{"compound": "reaction Rh(C2H4)(Cp)* → Rh(C2H4)* + (Cp)* on Rh(100)", "method": "harmonic transition-state theory on rev-vdW-DF2", "remark": "this method missed its lab check on barriers; the barrier may be far too high, as the path may not begin at the reactant's lowest pose", "log10 of the backward rate constant in s⁻¹ (300 °C, per site at unit coverages)": 3.6}
{"compound": "reaction Al(CH3)3* → Al(CH3)2* + CH3* on Al-terminated RuAl(100) precovered with 2.5 acac per nm²", "system": "1.61 nm² cell, acac: acetylacetonate", "method": "harmonic transition-state theory on rev-vdW-DF2", "remark": "this method missed its lab check on clean surfaces' barriers", "log10 of the backward rate constant in s⁻¹ (300 °C, per site at unit coverages)": 1.6}
{"compound": "CH3CHCH2(ads) → CH2CHCH2(ads) + H(ads) on TiN(100) with mixed N/Ti termination", "method": "harmonic transition-state theory on RPBE//rev-vdW-DF2", "log10 of the backward rate constant in s⁻¹ (300 °C, per site at unit coverages)": 5.8, "log10 of the reaction probability per collision from the gas (300 °C)": -17.2}
{"compound": "reaction Ni(Cp)* → Ni(cyclo[CCHCHCHCH])* + H* on Ni(111)", "method": "harmonic transition-state theory on optB88-vdW//rev-vdW-DF2", "remark": "the same calculation in rev-vdW-DF2 missed its lab check on barriers; an adsorbate's ring lies on the surface, and has nearly left its metal; the barrier may be too low, as DFT didn't follow the whole path", "log10 of the backward rate constant in s⁻¹ (300 °C, per site at unit coverages)": 8.3}
{"compound": "reaction HI* → H* + I* on Si-terminated MnP-type RhSi(011) (axes b < a < c) precovered with 8.8 I per nm²", "system": "1.58 nm² cell", "method": "harmonic transition-state theory on optB88-vdW//rev-vdW-DF2", "remark": "the same calculation in rev-vdW-DF2 missed its lab check on clean surfaces' barriers; the layer rearranges into a higher form than its reference, and a lower one may exist; the barrier may be too high, as the path starts above the reactants' lowest state; the barrier may be too low, as DFT didn't follow the whole path", "log10 of the backward rate constant in s⁻¹ (300 °C, per site at unit coverages)": 5.6}
{"compound": "HCHO* → CH2* + O* step on the (0001) facet of Ru precovered with 2.9 TMM per nm²", "system": "1.02 nm² cell, tmm: trimethylenemethane", "method": "harmonic transition-state theory on RPBE//rev-vdW-DF2", "log10 of the backward rate constant in s⁻¹ (300 °C, per site at unit coverages)": -3.4}
{"compound": "the reaction Sc(MeCp)2* → Sc(cyclo[C(CH2)CHCHCHCH])(MeCp)* + H* on Sc/Si-terminated ScSi(010) (axes c < a < b)", "method": "harmonic transition-state theory on RPBE//rev-vdW-DF2", "remark": "the barrier may be too low, as DFT didn't follow the whole path", "log10 of the backward rate constant in s⁻¹ (300 °C, per site at unit coverages)": 4.5}
{"compound": "reaction Si3H8* → SiH3SiH2* + SiH3* on Ru/Si-terminated CsCl-type RuSi(110) precovered with 6.2 CO per nm²", "system": "0.97 nm² cell", "method": "harmonic transition-state theory on r²SCAN+rVV10//rev-vdW-DF2", "remark": "the same calculation in rev-vdW-DF2 missed its lab check on clean surfaces' barriers; the barrier may be too high, as the path starts above the reactants' lowest state; the saddle has no imaginary mode on a rigid slab; the surface itself rearranges", "log10 of the backward rate constant in s⁻¹ (300 °C, per site at unit coverages)": -8.5, "log10 of the reaction probability per collision from the gas (300 °C, if the layer doesn't block it)": -3.0}
{"compound": "reaction NiCp(NO)* → Ni(NO)* + (Cp)* on Al-terminated Ni2Al3(10-11)", "method": "harmonic transition-state theory on RPBE//rev-vdW-DF2", "remark": "a ligand is bound by another atom than usual; it probably has a faster way to split; no saddle, and the path may rise further", "log10 of the backward rate constant in s⁻¹ (300 °C, per site at unit coverages)": 7.5}
{"compound": "the reaction Al(CH3)3I* + Cu* → Al(CH3)2I* + Cu(CH3)* on Al/Cu-terminated θ-CuAl2(101)", "method": "harmonic transition-state theory on rev-vdW-DF2", "remark": "this method missed its lab check on barriers; an adsorbate has partly split; the saddle is only one stage's, and another may be higher; DFT didn't follow the whole path", "log10 of the backward rate constant in s⁻¹ (300 °C, per site at unit coverages)": 5.4}
{"compound": "reaction SiH3Cl* → SiH2Cl* + H* on Ni-terminated δ-Ni2Si(100) (axes b < a < c) precovered with 5.7 Cl per nm²", "system": "1.05 nm² cell", "method": "harmonic transition-state theory on r²SCAN+rVV10//rev-vdW-DF2", "remark": "the same calculation in rev-vdW-DF2 missed its lab check on clean surfaces' barriers; the barrier may be too high, as the path starts above the reactants' lowest state", "log10 of the backward rate constant in s⁻¹ (300 °C, per site at unit coverages)": 7.3, "log10 of the reaction probability per collision from the gas (300 °C, if the layer doesn't block it)": 0.0}
{"compound": "HfSi(210) surface reaction SiI3N(CH3)2* → SiI2N(CH3)2* + I* (Si-terminated slab, cell edges b < c < a)", "method": "harmonic transition-state theory on r²SCAN+rVV10//rev-vdW-DF2", "remark": "the same calculation in rev-vdW-DF2 missed its lab check on barriers; it probably has a faster way to split; further bonds break past the saddle", "log10 of the backward rate constant in s⁻¹ (300 °C, per site at unit coverages)": 1.3, "log10 of the reaction probability per collision from the gas (300 °C)": 0.0}
{"compound": "SiH3Cl* dissociation into SiH3* and Cl* on the Si-terminated (112) surface of tetragonal WSi2 with 16.9 preadsorbed F atoms per nm²", "system": "1.24 nm² cell", "method": "harmonic transition-state theory on optB88-vdW//rev-vdW-DF2", "remark": "the same calculation in rev-vdW-DF2 missed its lab check on clean surfaces' barriers; the surface itself rearranges; the layer rearranges into a higher form than its reference, and a lower one may exist; the layer has a lower arrangement that the search missed; may include a further rebuilding of the surface", "log10 of the backward rate constant in s⁻¹ (300 °C, per site at unit coverages)": -15.3}
{"compound": "the reaction SiH2I2* → SiH2I* + I* on Si-terminated Mo3Si(110) precovered with 8.9 Si per nm²", "system": "1.35 nm² cell", "method": "harmonic transition-state theory on RPBE//rev-vdW-DF2", "remark": "DFT didn't follow the whole path", "log10 of the backward rate constant in s⁻¹ (300 °C, per site at unit coverages)": -0.1, "log10 of the reaction probability per collision from the gas (300 °C)": -12.9}
{"compound": "the reaction Ti(CH3C(CH3)O)* → Ti* + CH3C(CH3)O* on Si/Ti-terminated Ti5Si3(0001)", "method": "harmonic transition-state theory on RPBE//rev-vdW-DF2", "remark": "the program warned about an electronic state", "log10 of the backward rate constant in s⁻¹ (300 °C, per site at unit coverages)": 5.8}
{"compound": "surface reaction CCC_ads → C2_ads + C_ads at the Al/Co-terminated (110) surface of CoAl", "method": "harmonic transition-state theory on rev-vdW-DF2", "remark": "this method missed its lab check on barriers; the program warned about an electronic state", "log10 of the backward rate constant in s⁻¹ (300 °C, per site at unit coverages)": 1.9}
{"compound": "reaction Hf(cyclo[C(CH2)CHCHCHCH])(MeCp)* → Hf(MeCp)* + cyclo[C(CH2)CHCHCHCH]* on Hf/N-terminated HfN(100)", "method": "harmonic transition-state theory on optB88-vdW//rev-vdW-DF2", "remark": "the same calculation in rev-vdW-DF2 missed its lab check on barriers; the barrier may be far too high, as the path may not begin at the reactant's lowest pose; DFT didn't follow the whole path", "log10 of the backward rate constant in s⁻¹ (300 °C, per site at unit coverages)": 6.0}
{"compound": "reaction Co(iPr-dad)2* → Co(iPr-dad)* + iPr-dad* on Co/Si-terminated CoSi(100) precovered with 15.4 Si per nm²", "system": "1.56 nm² cell, iPr-dad: 1,4-diisopropyl-1,4-diazabutadiene", "method": "harmonic transition-state theory on r²SCAN+rVV10//rev-vdW-DF2", "remark": "the same calculation in rev-vdW-DF2 missed its lab check on clean surfaces' barriers; the surface itself rearranges; the layer rearranges into a higher form than its reference, and a lower one may exist; an adsorbed state may be short-lived; the barrier may be far too high, as the path may not begin at the reactant's lowest pose; the energy of spin polarization is rev-vdW-DF2's; the layer is metastable; only an estimate, as no saddle converged; the slab's lower magnetic state isn't used", "log10 of the backward rate constant in s⁻¹ (300 °C, per site at unit coverages)": -20.1}
{"compound": "fragmentation of surface-bound SiH3SiHSiH3 into SiH3SiH and SiH3 adsorbates on NiSi(010) (Ni and Si in the terminating layer, unit cell edges b < a < c)", "method": "harmonic transition-state theory on optB88-vdW//rev-vdW-DF2", "remark": "the same calculation in rev-vdW-DF2 missed its lab check on barriers; a pose with a barely broken bond is lower; the surface itself rearranges", "log10 of the backward rate constant in s⁻¹ (300 °C, per site at unit coverages)": 7.3}
{"compound": "SiHF3* → SiHF2* + F* on Ir(100)", "method": "harmonic transition-state theory on rev-vdW-DF2", "remark": "this method missed its lab check on barriers; the path may rise further; it probably has a faster way to split; only an estimate, as no saddle converged; a reactant or product has no intact minimum; further bonds break past the saddle", "log10 of the backward rate constant in s⁻¹ (300 °C, per site at unit coverages)": 12.5}
{"compound": "Mo(NH3)P* → MoP* + NH3* on the Mo/N-terminated β-Mo2N(001) surface", "method": "harmonic transition-state theory on RPBE//rev-vdW-DF2", "remark": "the program warned about an electronic state", "log10 of the backward rate constant in s⁻¹ (300 °C, per site at unit coverages)": 7.4}
{"compound": "the reaction Mo(CO)4* → Mo(CO)3* + CO* on Mo/Si-terminated tetragonal MoSi2(110)", "method": "harmonic transition-state theory on rev-vdW-DF2", "remark": "this method missed its lab check on barriers", "log10 of the backward rate constant in s⁻¹ (300 °C, per site at unit coverages)": 10.0}
{"compound": "the reaction Co(tmeda)Cl2* + O* → Co(CH3N(CH3)CH2CHN(CH3)CH3)Cl2* + OH* on Co(0001)", "system": "tmeda: tetramethylethylenediamine", "method": "harmonic transition-state theory on rev-vdW-DF2", "remark": "this method missed its lab check on barriers; the barrier may be far too high, as the path may not begin at the reactant's lowest pose; further bonds break past the saddle", "log10 of the backward rate constant in s⁻¹ (300 °C, per site at unit coverages)": 2.3}
{"compound": "the reaction N2H4* → 2 NH2* on Mo(110) precovered with 12.5 CO per nm²", "system": "1.12 nm² cell", "method": "harmonic transition-state theory on RPBE//rev-vdW-DF2", "log10 of the backward rate constant in s⁻¹ (300 °C, per site at unit coverages)": -6.5}
{"compound": "reaction TiCp2* → Ti(cyclo[CCHCHCHCH])(Cp)* + H* on Si-terminated TiSi(210) (axes b < c < a)", "method": "harmonic transition-state theory on RPBE//rev-vdW-DF2", "remark": "an adsorbate's ring lies on the surface, and has nearly left its metal", "log10 of the backward rate constant in s⁻¹ (300 °C, per site at unit coverages)": 9.8}
{"compound": "CH3OH* + F* → CH3O* + HF* on Pt(111)", "method": "harmonic transition-state theory on rev-vdW-DF2", "remark": "this method missed its lab check on barriers", "log10 of the backward rate constant in s⁻¹ (300 °C, per site at unit coverages)": 11.4}
{"compound": "surface step Ir(CO)* → Ir* + CO* on the Al/Ir-terminated (110) facet of IrAl at 6.8 Al(CH3)/nm² precoverage", "system": "1.02 nm² cell", "method": "harmonic transition-state theory on r²SCAN+rVV10//rev-vdW-DF2", "remark": "the same calculation in rev-vdW-DF2 missed its lab check on clean surfaces' barriers; the layer rearranges into a higher form than its reference, and a lower one may exist; the barrier may be too high, as the path starts above the reactants' lowest state", "log10 of the backward rate constant in s⁻¹ (300 °C, per site at unit coverages)": 5.6}
{"compound": "surface step Al(C2H5)2* + ZrCl4* → Al(C2H5)2Cl* + ZrCl3* at the Al-terminated (110) facet of D0_23-type ZrAl3", "method": "harmonic transition-state theory on r²SCAN+rVV10//rev-vdW-DF2", "remark": "the same calculation in rev-vdW-DF2 missed its lab check on barriers; a reactant or product has no intact minimum", "log10 of the backward rate constant in s⁻¹ (300 °C, per site at unit coverages)": 10.9}
{"compound": "the reaction H2* → 2 H* on Si-terminated PtSi(011) (axes b < a < c) precovered with 15.8 Si per nm²", "system": "1.58 nm² cell", "method": "harmonic transition-state theory on RPBE//rev-vdW-DF2", "remark": "the surface itself rearranges; the layer rearranges into a lower form than its reference; an adsorbed state may be short-lived; the search may have missed a lower arrangement of the layer", "log10 of the backward rate constant in s⁻¹ (300 °C, per site at unit coverages)": -1.5}